DFT results

We ran AM05 on Cd₂SiGeP₂Bi₂ [C2, #5] and found that its formation energy from the elements is 0.10 eV per atom.
We ran DFT (LDA) on HfTaSi [Ima2] (remark: doubtful: it includes the strain energy of another functional's geometry) and found that its formation energy from the elements is -0.67 eV per atom.